MnCrTa2 in Fm-3m
functional: DFT (PBEsol)
elastic tensor component C44: 75.61 GPa
Poisson's ratio from the Hill-averaged bulk and shear moduli: 0.322
longitudinal acoustic velocity (polycrystalline average): 5.258 km/s
polycrystalline shear wave velocity: 2.695 km/s
Debye temperature ΘD from the average sound velocity: 372.0 K

TaWCo6 in I4mm
functional: SevenNet-0 (machine-learned potential)
elastic tensor component C44: 98.75 GPa
Poisson's ratio from the Hill-averaged bulk and shear moduli: 0.382
longitudinal acoustic velocity (polycrystalline average): 5.297 km/s
polycrystalline shear wave velocity: 2.318 km/s
Debye temperature ΘD from the average sound velocity: 341.0 K

YCuZnAl2 in I4mm
functional: PET-OMat-S (machine-learned potential)
elastic tensor component C44: 53.73 GPa
Poisson's ratio from the Hill-averaged bulk and shear moduli: 0.297
longitudinal acoustic velocity (polycrystalline average): 5.174 km/s
polycrystalline shear wave velocity: 2.779 km/s
Debye temperature ΘD from the average sound velocity: 352.7 K

HoSb2O4I in P4/mmm
functional: MACE-MPA-0 (machine-learned potential)
elastic tensor component C44: 22.86 GPa
Poisson's ratio from the Hill-averaged bulk and shear moduli: 0.307
longitudinal acoustic velocity (polycrystalline average): 4.356 km/s
polycrystalline shear wave velocity: 2.300 km/s
Debye temperature ΘD from the average sound velocity: 295.5 K

Ga2Zn2Ca2Ba in R-3m
functional: PET-OMat-S (machine-learned potential)
elastic tensor component C44: 16.57 GPa
Poisson's ratio from the Hill-averaged bulk and shear moduli: 0.265
longitudinal acoustic velocity (polycrystalline average): 3.584 km/s
polycrystalline shear wave velocity: 2.027 km/s
Debye temperature ΘD from the average sound velocity: 222.6 K

Sr2CdH6 in P-3m1
functional: SevenNet-0 (machine-learned potential)
elastic tensor component C44: 24.68 GPa
Poisson's ratio from the Hill-averaged bulk and shear moduli: 0.287
longitudinal acoustic velocity (polycrystalline average): 4.023 km/s
polycrystalline shear wave velocity: 2.198 km/s
Debye temperature ΘD from the average sound velocity: 313.7 K

NiNb7 in R-3m
functional: SevenNet-l3i5 (machine-learned potential)
elastic tensor component C44: 35.30 GPa
Poisson's ratio from the Hill-averaged bulk and shear moduli: 0.426
longitudinal acoustic velocity (polycrystalline average): 5.041 km/s
polycrystalline shear wave velocity: 1.811 km/s
Debye temperature ΘD from the average sound velocity: 235.5 K

Zn3Mg3S4Te2 in P3m1
functional: PET-OMat-S (machine-learned potential)
elastic tensor component C44: 15.75 GPa
Poisson's ratio from the Hill-averaged bulk and shear moduli: 0.318
longitudinal acoustic velocity (polycrystalline average): 4.553 km/s
polycrystalline shear wave velocity: 2.354 km/s
Debye temperature ΘD from the average sound velocity: 268.8 K